Computed values

Task: estimate the PBEsol+DMFT result for Cu₃Pt₃NiSn in Amm2.
Answer: long-time d-shell moment in the paramagnet (maximum over sites) 0.493 μB, largest equal-time local magnetic moment of any d shell 1.028 μB and quasi-particle mass in units of the bare band mass 1.692

Q: What does sX-LDA give for ordered Hg₀.₄Cd₀.₆S₀.₈Se₀.₂ in I4̄m2?
A: The calculated VBM–CBM gap is 0.94 eV.

Q: What does HSE03 give for MnFe₈Ni₃ in Pmmm?
A: The magnetization M is 2.62 μB per atom.

Q: What does r²SCAN give for La₉Co₂NiBi₃ in P3̄m1 (uniaxial strain ε = +2.4% along [11̄00]) (remark: doubtful: the cells may differ in a second way, such as a distortion that only some of them made, so their differences needn't come from the stated change)?
A: The DOS near EF (about ±0.4 eV) is 0.873 states/eV per atom.

When Fe0.7Ni0.3 (alloy) is measured, the saturation moment per atom is 2.272 μB (2 K, mean moment, mainly bcc with minor fcc before annealing).
Q: What does HISS give for Fe₇Ni₃ in C2/m?
A: The magnetization M is 2.25 μB per atom.

Task: estimate the mBEEF result for Zr₂NiAu in Pmc2₁.
Answer: DOS near EF (about ±0.2 eV) 0.914 states/eV per atom

Task: estimate the LAK result for Na₂UF₈ in I4/mmm.
Answer: harmonic mean of the directional hole effective masses 4.312 m_e

Task: estimate the PBEsol result for BaLuP₂O₈ in P3̄m1 (at 4 GPa).
Answer: volume per atom 14.7 Å³/atom